First-principles data

Formula & System & Method & Remark & Contact hyperfine parameter for O-17 [MHz] & Smallest-magnitude principal value of the ¹⁷O hyperfine tensor [MHz] & Oxygen-17 principal hyperfine parameter A of intermediate magnitude [MHz] & Largest-magnitude principal value of the ¹⁷O hyperfine tensor [MHz] \\
\hline
non-crystalline InGaZnO4 & O atom (neighbours Ga at 1.85 Å (which has 4 O), Zn at 1.89 Å (3 O), Zn at 1.97 Å (4 O); 2.65 Å from the defect) at interstitial H (charge 0; as H on metal; nearest metals Zn at 1.7 Å, Zn at 1.7 Å, Ga at 3.1 Å, Ga at 3.2 Å and Zn at 3.4 Å) & r²SCAN & a learned potential made the glass; the structure isn't a minimum in HSE06; this form is never the stable one in HSE06 & -9.7 & 5.1 & 5.1 & -39.3 \\